Simulation summary

DFT-r2SCAN predicts that the (110) surface of Al2TeS2 in I41md has a surface energy of 0.55 J/m2. DFT-r2SCAN gives iron titanium sulfide (FeTi4S8) in C2/m a formation energy of -1.43 eV/atom. r2SCAN+U predicts that a neutral O vacancy in B2 Cr1 O6 Y1 in R-3 has a change of the net moment by a vacancy of 0.00 μB. DFT-r2SCAN predicts that yttrium zirconium manganese germanide (YZrMn4Ge4) in P4/mmm has an elongation of the equilibrium shape of 1, a flatness of the equilibrium shape of 1.31, a mean surface energy of the equilibrium shape of 1.04 J/m² and a formation energy of a 5 nm particle of -0.333 eV per atom.